HSE06 predicts that ordered CsHg$_{0.5}$Zn$_{0.5}$F$_3$ [Fm-3m] has a calculated smallest direct gap of 3.78 eV, a mass per unit volume of 6.24 g/cm³ and an energy relative to competing phases of 7 meV/atom.
HSEsol gives Cs2LiScP2 [Ibam] a calculated smallest direct gap of 2.09 eV, a mass per unit volume of 3.68 g/cm³ and an energy relative to competing phases of -28 meV/atom.